Computed values

crystal  space group  theory  plasma frequency [eV]  rms Fermi velocity [×10⁵ m/s]  resistivity times mean free path [×10⁻¹⁶ Ω m²]  lowest plasma frequency [eV]  highest plasma frequency [eV]  resistivity times mean free path along best axis [×10⁻¹⁶ Ω m²]
Pd2SnGe  Pmc21  r2SCAN  4.93  7.92  16.7  4.11  5.31  13.9
SrAgSnTe3  P21/m  r2SCAN+rVV10  1.64  2.54  51.8  1.10  2.21  29.3